## bare Ge(100), with buckled dimers (p(2×2)), Cl atom (in Cl3Ti; bonded to Ti; Cl-Ti 2.19 Å) of the adsorbed product of the step TiCl4 → TiCl3* + Cl*, coverage 0.78 per nm²
PBEsol ΔSCF on r²SCAN+rVV10 geometries results
remark: its lab check passed, but had no case like this; the product may have lower forms; less sure, as electrons probably drifted into a level that the hole pulls down
binding energy Eb of the chlorine 2p3/2 level with respect to the vacuum level of the surface without adsorbates (calibrated to one measured line): 203.82 eV

## clean (111) surface of rhodium, Cl atom (bonded to 3 Rh of the surface; one of 2 alike) of the adsorbed product of the step WCl4* → WCl3* + Cl* (earlier: WCl5 dissociates at its bond to Cl), θ = 1.01 nm⁻²
r²SCAN ΔSCF on r²SCAN+rVV10 geometries results
remark: its lab check passed, but had no case like this; the product may have lower forms
EB(Cl 2p3/2) (EF = 0, calibrated to one experimental line): 198.53 eV

## hydroxylated (-111) face of monoclinic-phase HfO2 bearing 2.3 terminal and 2.3 bridging OH groups per square nanometer, Cl atom (in Cl4W; bonded to W, and to Hf of the surface; Cl-W 2.44 Å, Cl-surface Hf 2.73 Å; one of 2 alike) of the adsorbed product of the step O-H* + WCl5 → O-WCl4* + HCl, θ = 0.76 nm⁻²
HSE06 ΔSCF on r²SCAN+rVV10 geometries results
remark: its lab check passed, but had no case like this; the product may have lower forms
binding energy Eb of the chlorine 2p3/2 level with respect to the vacuum level of the surface without adsorbates (calibrated to one measured line): 204.01 eV

## unterminated 4H-SiC(11-20) surface, Cl atom (in Cl3Si; bonded to Si, and to Si of the surface) of reacted SiCl4 (split into Cl3Si (on C and Si) and Cl (on Si)), θ = 0.93 nm⁻²
r²SCAN ΔSCF on r²SCAN+rVV10 geometries results
remark: its lab check passed, but had no case like this; other products may be lower
binding energy Eb of the chlorine 2p3/2 level with respect to the vacuum level of the surface without adsorbates (calibrated to one measured line): 206.10 eV

## F-terminated Si(100)-(2×1) (one F per dimer atom), Cl atom (bonded to Al) of intact adsorbed AlMe2Cl, θ = 0.85 nm⁻²
HSE06 ΔSCF on r²SCAN+rVV10 geometries results
remark: its lab check passed, but had no case like this; at best metastable, as a reacted form is lower
binding energy Eb of the chlorine 2p3/2 level with respect to the vacuum level of the surface without adsorbates (calibrated to one measured line): 204.37 eV

## (0001)-oriented AlN with three-quarters of a monolayer of fluorine atoms, referenced to the topmost aluminum layer, Cl atom (bonded to Si, and to Al of the surface; one of 2 alike) of intact adsorbed SiH2Cl2, θ = 1.00 nm⁻²
r²SCAN ΔSCF on r²SCAN+rVV10 geometries results
remark: its lab check passed, but had no case like this; the slab has an unscreened polarization field; the slab's own field lowers the top's lines by roughly 0.55 eV against the substrate's; at best metastable, as a reacted form is lower; a bond of the surface opens
binding energy Eb of the chlorine 2p3/2 level with respect to the vacuum level of the surface without adsorbates (calibrated to one measured line): 206.83 eV

## α-cristobalite SiO2(101) with 4.9 single silanols per nm², Cl atom (in C3H9ClSbSiTe; bonded to Sb) of the adsorbed product of the step O-SbCl2* + Te(SiMe3)2 → O-SbCl(Te(SiMe3))* + SiMe3Cl (earlier: SbCl3 binds at O-H and loses Cl as HCl), coverage 0.61 per nm²
r²SCAN ΔSCF on r²SCAN+rVV10 geometries results
remark: its lab check passed, but had no case like this; the product may have lower forms; less sure, as electrons probably drifted into a level that the hole pulls down
binding energy Eb of the chlorine 2p3/2 level with respect to the vacuum level of the surface without adsorbates (calibrated to one measured line): 204.28 eV

## bare (100) face of TiN, Cl atom (bonded to Ti of the surface; one of 2 alike) of reacted WCl6 (split into Cl4W (on N and Ti) and 2 × Cl (on Ti)), θ = 0.86 nm⁻²
PBEsol ΔSCF on r²SCAN+rVV10 geometries results
remark: its lab check passed, but had no case like this; other products may be lower
EB(Cl 2p3/2) (EF = 0, calibrated to one experimental line): 197.82 eV

## Si0.5Ge0.5(100)(2×1) surface with one chlorine atom bonded to each end of every dimer, surface Cl atom (bonded to Ge, and to Mg of the adsorbate; 0.2 Å below the adsorbate-free surface's top heavy atom) beside reacted MgCp2 (turned into C10H10ClMg (with Cl from the slab, on Cl and Si)), θ = 0.82 nm⁻²
r²SCAN ΔSCF on r²SCAN+rVV10 geometries results
remark: its lab check passed, but had no case like this; one random arrangement of the alloy; other products may be lower
binding energy Eb of the chlorine 2p3/2 level with respect to the vacuum level of the surface without adsorbates (calibrated to one measured line): 204.70 eV

## hydroxylated hexagonal La2O3(0001), with 10.0 OH per nm², Cl atom (bonded to La of the surface; accepting 4 H bonds from O) of reacted SiCl4 (split into Cl3Si (on O) and Cl (on La)), coverage 0.83 per nm²
PBEsol ΔSCF on r²SCAN+rVV10 geometries results
remark: its lab check passed, but had no case like this; one of several forms of this termination; the surface is metastable, as it has a lower form; other products may be lower; a little less sure, as it converged slowly
binding energy Eb of the chlorine 2p3/2 level with respect to the vacuum level of the surface without adsorbates (calibrated to one measured line): 201.19 eV

## hydroxylated monoclinic ZrO2(-111), with 4.5 bridging OH per nm², Cl atom (bonded to Mo; one of 2 alike) of intact adsorbed MoOCl4, coverage 0.75 per nm²
r²SCAN ΔSCF on r²SCAN+rVV10 geometries results
remark: its lab check passed, but had no case like this; a bond of the surface opens
binding energy Eb of the chlorine 2p3/2 level with respect to the vacuum level of the surface without adsorbates (calibrated to one measured line): 202.84 eV

## hydroxylated α-Al2O3(0001) termination with 15.3 μ-OH/nm², Cl atom (in Cl3HOW; bonded to W; one of 3 alike) of the adsorbed product of the step O-WCl4* + H2O → O-WCl3(OH)* + HCl (earlier: WCl5 binds at O-H and loses Cl as HCl), θ = 0.73 nm⁻²
HSE06 ΔSCF on r²SCAN+rVV10 geometries results
remark: its lab check passed, but had no case like this; the product may have lower forms
binding energy Eb of the chlorine 2p3/2 level with respect to the vacuum level of the surface without adsorbates (calibrated to one measured line): 202.17 eV

## Mo(110), with half a layer of O in threefold hollows (2×1), Cl atom (bonded to Hf, and to Mo of the surface) of intact adsorbed HfCp2Cl2, coverage 0.89 per nm²
RPBE ΔSCF on r²SCAN+rVV10 geometries results
remark: its lab check passed, but had no case like this
EB(Cl 2p3/2) (EF = 0, calibrated to one experimental line): 198.82 eV

## clean (111) surface of palladium, Cl atom (in Cl2Si; bonded to Si; one of 2 alike) of reacted SiH2Cl2 (split into Cl2Si (on Pd) and 2 × H (on Pd)), θ = 0.95 nm⁻²
r²SCAN ΔSCF on r²SCAN+rVV10 geometries results
remark: its lab check passed, but had no case like this; other products may be lower
EB(Cl 2p3/2) (EF = 0, calibrated to one experimental line): 198.65 eV